Calculated properties

Calculations on the reaction RuO4 → RuO4* (in which the surface's Si-N bond parts) at a full inhibitor layer of methanesulfonic acid (bound by MeSO3H + NH2* → CH3SO3* + NH3; 3.4 per nm²), less one molecule per cell, on NH2/NH-terminated amorphous Si3N4 (4.3 NH2/nm², 4.3 NH/nm²) (1.16 nm² supercell, gas pressure 10 Pa) with transition-state theory on r2SCAN+rVV10 (remark: not checked against measurements; a structure isn't fully relaxed; from a constrained structure, not a true saddle; its edge-sharing tetrahedra may be unusually reactive; one patch of a glass that a learned potential made; the final products' energy is unknown; the slab has a lower form; with estimated vibrations) yield a log10 of the net rate per site in s⁻¹ at 150 °C, ignoring competing reactions of -35.2, a log10 of the net rate per site in s⁻¹ at 250 °C, ignoring competing reactions of -28.3 and a log10 of the net rate per site in s⁻¹ at 350 °C, ignoring competing reactions of -23.6.
Calculations on the reaction HfCp(NMe2)3 → C11H22HfN3* + H* (by C-H scission; HfCp(NMe2)3 = (cyclopentadienyl)tris(dimethylamido)hafnium) at a full inhibitor layer of iodoethane (bound by EtI → C2H4* + I* + ½ H2; 2.7 per nm²), less one molecule per cell, on bare tungsten(110) (1.48 nm² supercell, gas pressure 10 Pa) with transition-state theory on rev-vdW-DF2//r2SCAN+rVV10 (remark: not checked against measurements; an unconfirmed saddle; assumes that the H is carried off; the inhibitors move aside, over an unknown barrier; the reference layer relaxed to a lower form; with estimated vibrations) yield a log10 of the net rate per site in s⁻¹ at 150 °C, ignoring competing reactions of -0.9, a log10 of the net rate per site in s⁻¹ at 250 °C, ignoring competing reactions of -2.1 and a log10 of the net rate per site in s⁻¹ at 350 °C, ignoring competing reactions of -2.8.
With transition-state theory on ωB97M-V//r2SCAN+rVV10, we obtain for the reaction O-[C4H12NSi]* + Ti(NMe2)4 → O-Ti(NMe2)3* + [C4H12NSi]NMe2 (Ti(NMe2)4 = tetrakis(dimethylamido)titanium) at a full inhibitor layer of bis(dimethylamino)dimethylsilane (bound by SiMe2(NMe2)2 + H* → SiC4H12N* + C2H7N; 2.1 per nm²) on a-SiO2 with a surface OH coverage of 4.1 per nm² (1.45 nm² supercell, gas pressure 10 Pa) (remark: not checked against measurements; an unconfirmed saddle; one patch of a glass that a learned potential made; the slab has a lower form; with estimated vibrations) a log10 of the net rate per site in s⁻¹ at 150 °C, ignoring competing reactions of -20.9, a log10 of the net rate per site in s⁻¹ at 250 °C, ignoring competing reactions of -17.7 and a log10 of the net rate per site in s⁻¹ at 350 °C, ignoring competing reactions of -15.4.
With transition-state theory on rev-vdW-DF2//r2SCAN+rVV10, we obtain for the reaction O-H* + Hf(MeCp)2Me2 → O-Hf(MeCp)Me2* + MeCpH (Hf(MeCp)2Me2 = dimethylbis(methylcyclopentadienyl)hafnium) at a full inhibitor layer of acetic acid (bound by AcOH + OH* → C2H3O2* + H2O; 6.7 per nm²), less one molecule per cell, on a-HfO2 with a surface OH coverage of 6.7 per nm² (1.19 nm² supercell, gas pressure 10 Pa) (remark: not checked against measurements; a higher saddle may lie on the way; a surface atom is drawn up, over an unknown barrier; from a constrained structure, not a true saddle; one patch of a glass that a learned potential made; the true top may be higher; with estimated vibrations) a log10 of the net rate per site in s⁻¹ at 150 °C, ignoring competing reactions of -23.4, a log10 of the net rate per site in s⁻¹ at 250 °C, ignoring competing reactions of -19.5 and a log10 of the net rate per site in s⁻¹ at 350 °C, ignoring competing reactions of -16.7.
With transition-state theory on rev-vdW-DF2//r2SCAN+rVV10, we obtain for the reaction O-H* + Mo(MeCp)(CO)2(NO) → O-Mo(CO)2(NO)* + MeCpH (Mo(MeCp)(CO)2(NO) = dicarbonyl(methylcyclopentadienyl)(nitrosyl)molybdenum) at a full inhibitor layer of acetylacetone (enol) (bound by Hacac + OH* → C5H7O2* + H2O; 3.6 per nm²), less one molecule per cell, on amorphous Al2O3 with 7.2 OH per nm² (1.11 nm² cell, gas at 10 Pa) (remark: not checked against measurements; one patch of a glass that a learned potential made; the slab has a lower form; with estimated vibrations) a log10 of the net rate per site in s⁻¹ at 150 °C, ignoring competing reactions of -19.2, a log10 of the net rate per site in s⁻¹ at 250 °C, ignoring competing reactions of -16.0 and a log10 of the net rate per site in s⁻¹ at 350 °C, ignoring competing reactions of -13.7.
With transition-state theory on optB88-vdW//r2SCAN+rVV10, we obtain for the reaction RuO4 → RuO4* (between the inhibitors) at a full inhibitor layer of butanethiol (bound by BuSH → C4H9S* + ½ H2; 5.7 per nm²) on bare Ru(0001) (1.57 nm² cell, gas at 10 Pa) (remark: not checked against measurements; each molecule is taken to wait as the bound ion; from a constrained structure, not a true saddle; its electronic state is in doubt; the adsorbed precursor is ionized, so this holds only at about one per cell; the inhibitors move aside, over an unknown barrier; the top may be a constrained point on the way into the layer; with estimated vibrations) a log10 of the net rate per site in s⁻¹ at 150 °C, ignoring competing reactions of -4.5, a log10 of the net rate per site in s⁻¹ at 250 °C, ignoring competing reactions of -2.1 and a log10 of the net rate per site in s⁻¹ at 350 °C, ignoring competing reactions of -1.6.